| Crystal | Space group | Method | Result |
|---|---|---|---|
| Fe₃Sr₂PoO₆ | P4₂/mmc, #131 | DFT-r2SCAN | calculated density 4.52 g/cm^3; E_hull (compound itself excluded from the hull) 27 meV/atom; cohesive energy Ec 5.07 eV atom⁻¹ |
| WRh3As5 | P21 | r²SCAN+rVV10 | calculated density 9.78 g/cm^3; E_hull (compound itself excluded from the hull) 106 meV/atom; cohesive energy Ec 4.98 eV atom⁻¹; density of states at the Fermi energy 0.22 per eV per atom |
| Ga₂ZnAs₂ | R3̄m, #166 | r²SCAN+rVV10 | calculated density 4.83 g/cm^3; E_hull (compound itself excluded from the hull) 187 meV/atom; cohesive energy Ec 2.94 eV atom⁻¹; density of states at the Fermi energy 0.04 per eV per atom |
| SnHgAg₂Te₄ | I4̄2m, #121 | r²SCAN+rVV10 | calculated density 6.51 g/cm^3; E_hull (compound itself excluded from the hull) 20 meV/atom; cohesive energy Ec 2.71 eV atom⁻¹; density of states at the Fermi energy 0.01 per eV per atom |